DFT results

compound	case	theory	remark	standard ΔG at 25 °C [kJ/mol]
aqueous conversion of [Ru(C2H7NO)(H2O)4]²⁺ (octahedral, singlet, ligand bound by 1 alcohol OH and 1 amine N, protonated at coordinated alcohol O) to [Ru(C2H7NO)(H2O)5]²⁺ (octahedral, singlet, ligand bound by 1 amine N, protonated at alcohol O)	balanced by liquid water; ligand, in any protonation state: ethanolamine	PBE0-D3(BJ)/SMD//B3LYP-D4 with no outer waters	not checked against measurements	17.0
aqueous conversion of [Fe(NO3)3(H2O)2] (pentagonal bipyramidal, sextet, ligand bound by 5 O) to [Fe(NO3)3(H2O)3] (pentagonal bipyramidal, sextet, ligand bound by 4 O)	balanced by liquid water; ligand, in any protonation state: nitrate	LC-ωPBE-D3(BJ)/SMD//B3LYP-D4 with no outer waters	not checked against measurements	20.6
aqueous conversion of [Cu(CH4N2O)(H2O)2]⁺ (T-shaped, singlet, ligand bound by 1 carbonyl O) to [Cu(CH4N2O)(H2O)3]⁺ (tetrahedral, singlet, ligand bound by 1 carbonyl O)	balanced by liquid water; ligand, in any protonation state: urea	ωB97M-V/SMD//B3LYP-D4 with 12 explicit outer waters and a learned potential's vibrations	not checked against measurements; unsure by about 10 kJ/mol	6.0
aqueous conversion of [In(C2H6O7P2)(OH)(H2O)3] (octahedral, singlet, ligand bound by 2 phosphoryl O, protonated at alcohol O and phosphoryl O ×2) to [In(C2H5O7P2)(H2O)4] (pentagonal bipyramidal, singlet, ligand bound by 3 phosphoryl O, protonated at alcohol O and phosphoryl O)	balanced by liquid water; ligand, in any protonation state: 1-hydroxyethane-1,1-diphosphonate	LC-ωPBE-D3(BJ)/SMD//B3LYP-D4 with no outer waters	not checked against measurements	22.8
aqueous conversion of [MoO(O2)2(H2O)2] (distorted pentagonal bipyramidal, singlet, ligand bound by 4 O) to [MoO(O2)2(H2O)] (pentagonal pyramidal, singlet, ligand bound by 4 O)	balanced by liquid water; ligand, in any protonation state: peroxide	ωB97M-V/SMD//B3LYP-D4 with no outer waters	not checked against measurements	4.9
the aqueous conversion of [In(C5HF6O2)(H2O)4]²⁺ (octahedral, singlet, ligand bound by 2 carbonyl O) to [In(C5HF6O2)(H2O)5]²⁺ (pentagonal bipyramidal, singlet, ligand bound by 2 carbonyl O)	balanced by liquid water; ligand, in any protonation state: hexafluoroacetylacetonate	PBE0-D3(BJ)/SMD//B3LYP-D4 with no outer waters	not checked against measurements	18.2
aqueous conversion of [Sb(C6H6O7)(OH)] (distorted seesaw, singlet, ligand bound by 1 alcohol O and 2 carboxyl O, protonated at carboxyl O ×2) to [Sb(C6H5O7)(H2O)] (seesaw, singlet, ligand bound by 1 alcohol O and 2 carboxyl O, protonated at carboxyl O)	balanced by liquid water; ligand, in any protonation state: citrate	LC-ωPBE-D3(BJ)/SMD//B3LYP-D4 with no outer waters	not checked against measurements	7.2
aqueous conversion of [Ta(SO4)2(OH)(H2O)3] (dodecahedral, singlet, ligand bound by 4 sulfuryl O) to [Ta(SO4)2(OH)(H2O)4] (pentagonal bipyramidal, singlet, ligand bound by 2 sulfuryl O)	balanced by liquid water; ligand, in any protonation state: sulfate	ωB97M-V/SMD//B3LYP-D4 with 12 explicit outer waters and a learned potential's vibrations	not checked against measurements; unsure by about 10 kJ/mol	19.0
aqueous conversion of [SnF(H2O)5]³⁺ (octahedral, singlet) to [SnF(H2O)6]³⁺ (capped trigonal prismatic, singlet)	atom balance closed with H2O(liq)	ωB97M-V/SMD//B3LYP-D4 with no outer waters	not checked against measurements	7.7
aqueous conversion of [Cu(C2H2N3)(H2O)5]⁺ (octahedral, doublet, ligand bound by 1 ring N) to [Cu(C2H3N3)(OH)(H2O)2]⁺ (square planar, doublet, ligand bound by 1 ring N, protonated at ring N)	balanced by liquid water; ligand, in any protonation state: 1,2,4-triazole	LC-ωPBE-D3(BJ)/SMD//B3LYP-D4 with no outer waters	not checked against measurements	-7.9
the aqueous conversion of [Hf(C2H4NO2)(OH)3(H2O)2] (distorted pentagonal bipyramidal, singlet, ligand bound by 1 O on N and 1 carbonyl O, protonated at amide N) to [Hf(C2H4NO2)(OH)3(H2O)] (octahedral, singlet, ligand bound by 1 O on N and 1 carbonyl O, protonated at amide N)	balanced by liquid water; ligand, in any protonation state: acetohydroxamate	PBE0-D3(BJ)/SMD//B3LYP-D4 with no outer waters	not checked against measurements	-27.5
aqueous conversion of [Ti(C2H7O7P2)(OH)(H2O)3]²⁺ (octahedral, singlet, ligand bound by 2 phosphoryl O, protonated at alcohol O and phosphoryl O ×3) to [Ti(C2H6O7P2)(H2O)5]²⁺ (pentagonal bipyramidal, singlet, ligand bound by 2 phosphoryl O, protonated at alcohol O and phosphoryl O ×2)	balanced by liquid water; ligand, in any protonation state: 1-hydroxyethane-1,1-diphosphonate	PBE0-D3(BJ)/SMD//B3LYP-D4 with no outer waters	not checked against measurements	47.4